Computed values

When the Si_Sb defect in BiSnSbO6 (P312, no. 149) (optimal growth conditions for forming the defect) is calculated with r²SCAN with HSE06 band edges (remark: further charges may be stable), the formation energy for EF in the middle of the band gap is 1.29 eV. When interstitial Cu in WO(P2O7) (C2/m) (in the growth that favours it most) is calculated with r²SCAN+rVV10 with HSE06 band edges (remark: further charges may be stable), the formation energy for EF in the middle of the band gap is -0.47 eV. When the O_i defect in high-temperature lanthanum orthoborate (optimal growth conditions for forming the defect) is calculated with r²SCAN with HSE06 band edges (remark: further charges may be stable), the formation energy for EF in the middle of the band gap is -0.15 eV. When the Mg_Sc defect in BaSc2Si3O10 (P21/m, no. 11) (optimal growth conditions for forming the defect) is calculated with r²SCAN with HSE06 band edges, the formation energy for EF in the middle of the band gap is -0.29 eV. When the Sr_Sc defect in double perovskite Sr2ScSbO6 (P21/c, no. 14) (optimal growth conditions for forming the defect) is calculated with r²SCAN with HSE06 band edges (remark: further charges may be stable), the formation energy for EF in the middle of the band gap is 0.55 eV. We ran r²SCAN with HSE06 band edges on the O_F defect in AgSbF6 (silver(I) hexafluoroantimonate) (Ia-3, no. 206) (optimal growth conditions for forming the defect) (remark: further charges may be stable) and found that its formation energy for EF in the middle of the band gap is 1.10 eV. We ran r²SCAN with HSE06 band edges on the Ti_i defect in PbTi3O7 (P21/m, no. 11) (optimal growth conditions for forming the defect) (remark: further charges may be stable) and found that its formation energy for EF in the middle of the band gap is -0.44 eV. When Mo on As's site in Zn2As2O7 (C2/c) (site 8f at 0.07 0.48 0.87, in the growth that favours it most) is calculated with r²SCAN with HSE06 band edges, the formation energy for EF in the middle of the band gap is -0.11 eV.